Calculated properties

Within r2SCAN, AgInTeSe (I2_12_12_1, orthorhombic) is found to have a modulus of rigidity of 14 GPa and an E-modulus of 37 GPa.
Within r²SCAN+rVV10, ScBeAs (P-6m2, hexagonal) is found to have a density ρ of 4.76 g/cm3, a cohesive energy (E_coh) of 4.58 eV per atom and a DOS at the Fermi level of 0.10 per eV per atom.
Within HSE06, KGaSb4 (Pnma, orthorhombic) is found to have a formation energy from the elements of -0.30 eV per atom.
Within a learned potential, Ni2PdSn4 (R-3m) (pair: Ni Pd) is found to have a ML-potential energy change for the most favourable interchange of two atoms (ML-relaxed cells, not DFT-relaxed) of 0.25 eV and an energy above the parent crystal of the most favorable other chemical ordering, from a machine-learning interatomic potential in cells optimized by it and not by DFT (smallest cells, or any if clearly below the parent) of 18 meV/atom.
CaTiTa3V2Co2Ru4Sb7 (P1, triclinic) was studied in HSE06, where its calculated minimum vertical gap between the valence and conduction bands equals 0.48 eV.
Within r2SCAN, the ReRuOsB6 (001) surface (Amm2, orthorhombic) is found to have a surface energy per unit area of 2.84 J/m^2.
Within r2SCAN, YAlSe2Cl2 (P2/c) is found to have a B0 of 12 GPa.
CaB4 (Pnma, orthorhombic) was studied in r2SCAN, where its density ρ equals 2.82 g/cm3, its E_hull (compound itself excluded from the hull) equals 79 meV/atom, its cohesive energy (E_coh) equals 5.74 eV per atom and its DOS at the Fermi level equals 0.01 per eV per atom.
K2NaPO4 (Pnma, orthorhombic) was studied in HSE06, where its calculated minimum vertical gap between the valence and conduction bands equals 6.09 eV.
Within r²SCAN+rVV10, the Ga5P3Se3 (010) surface (Pc, monoclinic) is found to have an ionization potential (IP) of 5.79 eV.
Ba3Al2Sb4 (Pnnm, orthorhombic) (temperature: 900, bands: hse06, carriers: holes, doping: 19) was studied in strained cells' stresses (r²SCAN), where its P-wave modulus M as provided to AMSET equals 56 GPa.
KBa2V4Si2N11 (P4bm, tetragonal) was studied in r2SCAN, where its magnetic moment per atom equals 0.00 μB per atom.
Within r2SCAN, Li4Zr5N7 (P-3m1, trigonal) is found to have a density ρ of 5.58 g/cm3, an E_hull (compound itself excluded from the hull) of 9 meV/atom, a cohesive energy (E_coh) of 5.81 eV per atom and a DOS at the Fermi level of 0.17 per eV per atom.
Within r2SCAN, Li4Pd (I4/m) is found to have a magnetic moment per atom of 0.00 μB per atom.
Si4TeO11 (R-3c, rhombohedral) was studied in r2SCAN, where its B0 equals 64 GPa.
Within r²SCAN+rVV10, ZnTiO3 (R-3c, rhombohedral) is found to have a B0 of 225 GPa.
monoclinic Ca2Nb2O7 was studied in HSE06, where its calculated minimum vertical gap between the valence and conduction bands equals 4.61 eV.
Nd2ReC2 (Pnma, orthorhombic) was studied in r2SCAN, where its formation energy from the elements equals -0.40 eV per atom.
CrRuB4 (Pmma, orthorhombic) (gap: HSE06, wavelength: 248, period: 100, width: 30, height: 150) was studied in Meep, on r²SCAN, where its wire-grid PER at 248 nm equals 33.0 dB and its wire-grid transmission for the passed polarisation at 248 nm equals 48 %.
Within r2SCAN, LaO(O2) (Cmcm, orthorhombic) is found to have a calculated energy gap of 0.81 eV.
Pb2ScSbO6 (R3) was studied in Meep, on r²SCAN with the gap of HSE06, where its wire-grid PER at 193 nm equals 37.2 dB and its wire-grid transmission for the passed polarisation at 193 nm equals 28 %.
the Mg5Sc2O8 (001) surface (I4/mmm, tetragonal) was studied in r2SCAN, where its surface energy per unit area equals 0.88 J/m^2.
Within fully quasi-harmonic phonons in HSE06 (with r²SCAN's k-mesh correction), ScSbO4 (P2_1/c, monoclinic) is found to have a directionally averaged coefficient of linear thermal expansion at 300 K from HSE06 within the full quasiharmonic approximation of 3.9 ×10⁻⁶ K⁻¹.
TlPbF3 (Pnma, orthorhombic) was studied in an optimally tuned hybrid with spin-orbit coupling, where its calculated energy gap equals 4.61 eV.